DFT results

With LDA, we obtain for NiAs-type ScTe (under biaxial strain of -1% in the (11-20) plane) (remark: without LO-TO splitting) a highest optical phonon frequency at Γ of 242 cm^-1.
Calculations on Cd$_2$ThS$_4$ (Cmmm, #65) with r2SCAN (remark: without LO-TO splitting) yield a highest optical phonon frequency at Γ of 292 cm^-1.
With r2SCAN+rVV10, we obtain for PdSe$_6$Br$_2$ (P-1, #2) (remark: without LO-TO splitting) a highest optical phonon frequency at Γ of 275 cm^-1.
Calculations on Al$_3$PAs$_2$ (Imm2, #44) (under an applied pressure of 2 GPa) with PBEsol (remark: without LO-TO splitting) yield a highest optical phonon frequency at Γ of 431 cm^-1.
Calculations on Ti5Pd3 (P4/mmm) with PBEsol (remark: without LO-TO splitting) yield a highest optical phonon frequency at Γ of 307 cm^-1.
With r2SCAN, we obtain for MoN2 (P63/mmc) (+2.4% uniaxial strain along [11-20]) (remark: without LO-TO splitting) a highest optical phonon frequency at Γ of 1121 cm^-1.
Calculations on BaLi2P2Sr (P-3m1, #164) with SevenNet-l3i5 (machine-learned potential) (remark: without LO-TO splitting) yield a highest optical phonon frequency at Γ of 356 cm^-1.
With HSE06, we obtain for HgInAlTe$_4$ (I-4, #82) (remark: without LO-TO splitting) a highest optical phonon frequency at Γ of 317 cm^-1.
With HSE06, we obtain for WRu2Zn (Fm-3m) (at 10 GPa) (remark: without LO-TO splitting) a highest optical phonon frequency at Γ of 276 cm^-1.
Calculations on beta-MoB$_2$ (R-3m, #166) (under an applied pressure of 2.5 GPa) with PET-MAD-S 1.6 (machine-learned potential) (remark: without LO-TO splitting) yield a highest optical phonon frequency at Γ of 902 cm^-1.
With PBEsol, we obtain for ZnHfSiO$_5$ (C2/c, #15) (remark: without LO-TO splitting) a highest optical phonon frequency at Γ of 986 cm^-1.
With HSE06, we obtain for NaY$_2$AgSe$_4$ (P2/m, #10) (uniaxial strain ε = -1% along [010]) (remark: without LO-TO splitting) a highest optical phonon frequency at Γ of 221 cm^-1.
With PBEsol, we obtain for BeCdSi$_2$As$_4$ (I-4, #82) (uniaxial strain ε = -1.5% along [001]) (remark: without LO-TO splitting) a highest optical phonon frequency at Γ of 477 cm^-1.
With r2SCAN, we obtain for MnPd$_7$ (Fm-3m, #225) (remark: not the ground state; without LO-TO splitting) a highest optical phonon frequency at Γ of 230 cm^-1.
With PBEsol, we obtain for KVCl$_3$ (P6$_3$/mmc, #194) (remark: not the ground state; without LO-TO splitting) a highest optical phonon frequency at Γ of 341 cm^-1.
Calculations on Nb$_4$N$_5$ (I4/m, #87) (under biaxial strain of +0.8% in the (001) plane) with r2SCAN (remark: without LO-TO splitting) yield a highest optical phonon frequency at Γ of 636 cm^-1.
With r2SCAN, we obtain for LiLa2CuO2Te2 (P-4m2) (remark: without LO-TO splitting) a highest optical phonon frequency at Γ of 426 cm^-1.
Calculations on AlB2N3 (Cm) (-3% uniaxial strain along [100]) with rev-vdW-DF2 (remark: without LO-TO splitting) yield a highest optical phonon frequency at Γ of 1294 cm^-1.
With MACE-MPA-0 (machine-learned potential), we obtain for Ga$_5$Al$_3$N$_7$Sb (P3m1, #156) (remark: without LO-TO splitting) a highest optical phonon frequency at Γ of 752 cm^-1.
Calculations on RbYSnBr$_6$ (P312, #149) with PBEsol (remark: without LO-TO splitting) yield a highest optical phonon frequency at Γ of 194 cm^-1.
Calculations on Cd3Sn3S2Se4 (P-3m1) with PET-OMat-S (machine-learned potential) (remark: without LO-TO splitting) yield a highest optical phonon frequency at Γ of 219 cm^-1.
With r2SCAN, we obtain for D019 MoIr$_3$ (under biaxial strain of -1.2% in the (11-20) plane) (remark: without LO-TO splitting) a highest optical phonon frequency at Γ of 233 cm^-1.
Calculations on Ag$_2$ZnBr$_4$ (I-4, #82) with HISS+SOC (remark: without LO-TO splitting) yield a highest optical phonon frequency at Γ of 212 cm^-1.
With MACE-MPA-0 (machine-learned potential), we obtain for Zn$_5$AuCu$_2$ (I4/mmm, #139) (remark: without LO-TO splitting) a highest optical phonon frequency at Γ of 197 cm^-1.